First-principles data

formula & space group & method & remark & energy of mixing from Co2Ni2Cu3 and Co2Ni2Ru3 in the R3m structure [meV/atom] \\
\hline
Co4Ni4CuRu5 & Pm & r²SCAN & doubtful & 36.12 \\
Co2 Cu1 Ni2 Ru2 & Pm & r²SCAN & doubtful & 52.46 \\